Q: What does optB88-vdW//rev-vdW-DF2 give for the reaction MoH2Cp2* → MoHCp2* + H* on Mo/Si-terminated tetragonal MoSi2(110) (remark: this method puts whole depositions too far uphill)?
A: The reaction energy for separately adsorbed reactants and products is 0.32 eV.

Task: estimate the RPBE//rev-vdW-DF2 result for Co(CH3CH(CH3)NC(CH3)NC(CH3)CH3)* → Co* + CH3CH(CH3)NC(CH3)NC(CH3)CH3* on Co/Si-terminated CoSi(100) (remark: this method puts whole depositions too far uphill).
Answer: reaction energy for separately adsorbed reactants and products 0.60 eV